First-principles data

| Crystal | Symmetry | Theory | Remark | Surface energy per unit area [J/m^2] |
|---|---|---|---|---|
| BaPbAlSbO<sub>6</sub> (110) surface | F-43m | r²SCAN | may be polar | 2.1 |